Calculated properties

Calculations on Co2Ni in P-3m1, trigonal with SevenNet-0 (machine-learned potential) yield a C44 of 58.82 GPa, a VRH Poisson's ratio of 0.325, a polycrystalline longitudinal sound velocity of 5.443 km s⁻¹, a vt (polycrystal) of 2.772 km s⁻¹ and a Debye temperature (elastic) of 417.3 K.